1. NiMnSc2O6 (space group P21/c), couplings: orders, transition: Curie, tesla: 5: UppASD on a fit to orders in r2SCAN+U peak isothermal entropy change in a 5 T field 19.6 J/(kg K), maximum volumetric magnetic entropy change for a field change of 5 T 99 mJ/(cm³ K)